Simulation summary

Calculations on AlIrRuMn (space group #216) with r²SCAN yield a net moment of 0.00 μB/atom.
With r²SCAN, we obtain for Cr4GaS8 (space group #216) a mean Bader charge (Ga) of 1.33 e, a mean Bader charge (Cr) of 1.41 e and a mean Bader charge (S) of -0.87 e.
Calculations on Sr3Mg2P4 (space group C2/m) with r²SCAN yield an elastic constant (C46) of 3.5 GPa.
Calculations on Pt2CoTi3 (space group #123) with r²SCAN yield a volume of 14.7 Å³/atom.
Calculations on CuV4S8 (space group F-43m) with r²SCAN yield a volume of 17.4 Å³/atom.
With r2SCAN+rVV10, we obtain for Se2S (space group P21) an electron density of states mass of 2.1 m_e, an effective density of conduction states at 300 K of 7.6e+19 per cm³, a distance to the next conduction band of 0.00 eV, a hole mass of 1.1 m_e, a hole density of states mass of 1.7 m_e and an effective density of valence states at 300 K of 5.4e+19 per cm³.
With r2SCAN+rVV10, we obtain for Bi4Au3 (space group #12) a colour CIELAB (L*) of 92, a colour CIELAB (a*) of -1, a colour CIELAB (b*) of 1 and a colour CIELAB (C*) of 2.
With r2SCAN+rVV10, we obtain for the 121Sb Mössbauer spectrum of Hg2Sb3Cl (space group #15) a mean isomer shift against InSb of -1.53 mm/s.
Calculations on Fr3As2Br9 (space group #164) with r2SCAN+rVV10 yield a distance to the next valence band of 0.49 eV.
Calculations on NaTcF6 (space group R-3) with r²SCAN yield an energy of formation of -2.55 eV/atom.
Calculations on Ti2Te3 (space group #12) with r²SCAN yield an elastic constant (C11) of 80.1 GPa, an elastic constant (C12) of 32.1 GPa, an elastic constant (C13) of 18.4 GPa, an elastic constant (C22) of 100 GPa, an elastic constant (C23) of 27.6 GPa and an elastic constant (C33) of 90.7 GPa.
Calculations on Al2Ag3Y (space group #63) with r²SCAN yield a states at the Fermi level of 0.49 per eV per atom.
With r²SCAN, we obtain for Pd4Ca5 (space group #12) a mean Bader basin volume (Ca) of 15.5 Å³ and a mean Bader basin volume (Pd) of 35.9 Å³.
Calculations on MnCa2Te3 (space group #63) with r2SCAN+rVV10 yield a mean Bader basin volume (Ca) of 15.1 Å³, a mean Bader basin volume (Mn) of 15.8 Å³ and a mean Bader basin volume (Te) of 45.7 Å³.
With r²SCAN, we obtain for AlMgRbH6 (space group #74) an electron mass (along a) of 0.44 m_e, an electron mass (along c) of 0.46 m_e and an electron mass (along b) of 0.49 m_e.
Calculations on Cu3Cs2F8 (space group #12) with r²SCAN yield an energy above hull of 60 meV/atom, a cohesive energy of 3.72 eV/atom and a density of 4.39 g/cm³.
Calculations on CuSr2PoO6 (space group #87) with HSE06 yield a sizes of the largest moments within atomic spheres (Cu) of 0.76 μB.
Calculations on Zn8CuZr3 (space group #160) with r²SCAN yield a resistivity times mean free path along worst axis of 49.5 ×10⁻¹⁶ Ω m² and a spin polarisation of current of -26 %.
With r2SCAN+rVV10, we obtain for CaHI2 (space group #12) an electron mass within layers of 0.71 m_e, an electron density of states mass of 2.4 m_e, an effective density of conduction states at 300 K of 9.5e+19 per cm³, a distance to the next conduction band of 0.02 eV, a hole mass of 1.9 m_e and a hole mass within layers of 2.4 m_e.
Calculations on CrGeIrO6 (space group #102) with r2SCAN+U yield a nearest neighbours (Ge–O) of 1.90 Å, a nearest neighbours (Cr–O) of 1.94 Å and a nearest neighbours (Ir–O) of 1.94 Å.
With r2SCAN+U, we obtain for NpAcLi2F8 (space group #82) a site moments (Np) of 3.50 μB.
Calculations on Ir2TaTiLa (space group #119) with r²SCAN yield a states at the Fermi level of 0.58 per eV per atom.
Calculations on FeSr3Ge2O9 (space group #164) with r²SCAN yield a Curie Weiss temperature of 390 K.
Calculations on wolframite-type nickel molybdate (space group #13) with r2SCAN+U yield a field gradient Vzz (Ni) of -0.39 ×10²¹ V/m², a field gradient's asymmetry (Ni) of 0.51, a quadrupole coupling size (Ni) of 1.53 MHz, a highest NQR line (Ni) of 0.798 MHz, a field gradient Vzz (Mo) of 10.1 ×10²¹ V/m² and a field gradient's asymmetry (Mo) of 0.88.